Formula & Symmetry & System & Theory & Remark & Defect formation energy [eV] \\
\hline
monoclinic Cu1 In2 S2 Se2 & C2, No. 5 & neutral Se_{Cu}, 35-atom cell, from the pure elements & r²SCAN+D3(BJ)-ATM & doubtful: it includes the strain energy of another functional's geometry & 1.36 \\
orthorhombic ordered Zr₀.₇₅Ti₀.₂₅N & Cmmm, No. 65 & neutral Nᵢ, 32-atom cell, from the pure elements & PBEsol & - & 2.59 \\
orthorhombic Mn3 Rb2 Se4 & Ibam, No. 72 & neutral Va_{Se}, 36-atom cell, from the pure elements & MACE-MPA-0 (machine-learned potential) & not the ground state & 3.07 \\
rhombohedral Ga2 Mg1 Pd4 Sc1 & R3̄m, No. 166 & neutral Sc_{Pd} (next to 4 Ga, 3 Mg and 1 Sc), 32-atom cell, from the pure elements & PBEsol & doubtful & 0.99 \\
orthorhombic Co1 Cs2 Pd2 S4 & Fmmm, No. 69 & neutral Oᵢ, 36-atom cell, from the pure elements & r2SCAN & - & -1.27 \\
SnTiF6 & C2/c & neutral Sn-on-Ti antisite, 48-atom cell, from the pure elements & r2SCAN & - & 4.81 \\
NbSeBr3 & P2/c & neutral Nb interstitial, 40-atom cell, from the pure elements & PBEsol & doubtful: it includes the strain energy of another functional's geometry & 0.71 \\
FeIr4Al3 & P4/mmm & neutral Al vacancy (site 3 of 3), 32-atom cell, from the pure elements & rVV10 & doubtful: it includes the strain energy of another functional's geometry & 1.63 \\
cubic F3 Lu1 & Pm3̄m, No. 221 & neutral Va_{Lu}, 32-atom cell, Lu-rich & HSE06 & - & 21.07 \\
orthorhombic As1 B1 In1 P1 & Pmm2, No. 25 & neutral P_{B}, 32-atom cell, from the pure elements & PET-OMat-S (machine-learned potential) & - & 0.79 \\
tetragonal Cu1 Ga1 Hg2 Se4 & I4̄2m, No. 121 & neutral Cu_{Ga}, 32-atom cell, from the pure elements & r2SCAN & - & 1.61 \\
monoclinic Cd1 Mg1 S1 Se1 & Cm, No. 8 & neutral Se_{S} (next to 2 Cd and 2 Mg), 36-atom cell, from the pure elements & r2SCAN & - & 0.26 \\
tetragonal Mo8 V1 & I4/mmm, No. 139 & neutral Va_{Mo} (next to 8 Mo), 27-atom cell, Mo-rich & r2SCAN & - & 3.35 \\
monoclinic Ca2 Nb3 O8 & C2/m, No. 12 & neutral Va_{Nb} (site 2 of 2), 26-atom cell, from the pure elements & r²SCAN+rVV10 & doubtful: a missing or small moment may come from starting with too little spin, or none & 0.35 \\
rhombohedral Ag2 Cl6 Rh1 & R3̄, No. 148 & neutral Rh_{Ag}, 36-atom cell, from the pure elements & rVV10 & - & -0.73 \\
tetragonal Ag1 Al3 Ni2 & P4/mmm, No. 123 & neutral Nᵢ, 24-atom cell, from the pure elements & r2SCAN & doubtful & 1.11 \\